First-principles data

formula	symmetry	case	functional	remark	result	experiment
WMoSe3Te	P3m1, No. 156	+2% biaxial strain in the (0001) plane	PBE+D3(BJ)	-	lattice constant a 3.394 Å; lattice constant c 25.75 Å; density 8.330 g/cm³; mean distance to the nearest neighbour 2.577 Å; shortest distance from Te to its first shell of neighbours 2.704 Å; longest distance from Te to its first shell of neighbours 2.712 Å	-
Sc2O3	R-3c, No. 167	-1% uniaxial strain along [0001]	HSE06	-	computed band gap 6.04 eV	unstrained Sc2O3 (Ia-3): band gap = 5.9 eV (single crystal)
RbGdSiS4	P21	-	PBE+U	-	largest spin moment on one atom 6.870 μB	-
ScSbSe2Te	R3m, No. 160	+0.75% uniaxial strain along [1-100]	PBE+D3(BJ)	-	lattice constant a 4.004 Å; lattice constant c 28.57 Å; density 5.708 g/cm³; mean distance to the nearest neighbour 2.791 Å; shortest distance from Te to its first shell of neighbours 2.838 Å; longest distance from Te to its first shell of neighbours 2.842 Å	-
Pt3PdSi4	Pm, No. 6	+3.6% biaxial strain in the (100) plane	PBE	-	density of states within about 0.2 eV of the Fermi level 0.304 states/eV per atom; energy relative to the unstrained cell 32.25 meV/atom; mean in-plane stress, positive in tension 8.537 GPa	-
Ge8SiC	Imm2, No. 44	-	LDA	-	density of states within about 0.2 eV of the Fermi level 0.051 states/eV per atom	-
CsBa2AsCl2	P-6m2, No. 187	+0.75% uniaxial strain along [11-20]	PBE	-	lattice constant c 12.62 Å; density 3.849 g/cm³; mean distance to the nearest neighbour 3.380 Å; shortest distance from Cs to its first shell of neighbours 3.507 Å; longest distance from Cs to its first shell of neighbours 3.508 Å; mean transverse strain -0.211 %	-
Al3As2Sb	Imm2, No. 44	+1% biaxial strain in the (001) plane	PBEsol	without LO-TO splitting	top optical phonon 346 cm-1	-
Cs2GeCl6	Fm-3m, No. 225	-1.5% biaxial strain in the (001) plane	PBEsol	-	energy relative to the unstrained cell 1.018 meV/atom; mean in-plane stress, positive in tension -0.307 GPa	-
ordered Ge0.5Si2.5N4	Pm, No. 6	+0.75% biaxial strain in the (001) plane	PBE	-	mean electron mass 0.46 m_e	-
HfCrNO	R3m, No. 160	-	LDA	-	net moment 0.25 μB/atom	-
Mo3P	I-42m	+1.6% uniaxial strain along [100], other dimensions held	PBE	-	computed band gap 0.00 eV	unstrained Mo3P (I-42m): band gap = 0 eV (a metal, no gap)
Ge2SSe	R-3m	-	PBEsol	-	shear modulus (Hill average) 50.81 GPa; Young's modulus (Hill average) 122.3 GPa; elastic constant C11 132.8 GPa; elastic constant C12 28.39 GPa; elastic constant C13 46.00 GPa; elastic constant C33 113.0 GPa	-
Bi2SbSe3	P-3m1, No. 164	-	LDA	-	volume 25.8 Å³/atom	-
Ca2FeNbO6	Pmm2, No. 25	-	WC	-	density of states within about 0.2 eV of the Fermi level 0.241 states/eV per atom; spin polarisation near the Fermi level -48.36 %; largest spin moment on one atom 3.192 μB	-
InTe	C2/m, No. 12	-	PET-OMat-S+D3(BJ) (machine-learned potential)	-	shear modulus (Hill average) 14.05 GPa; Young's modulus (Hill average) 36.76 GPa; Poisson's ratio (Hill average) 0.308	-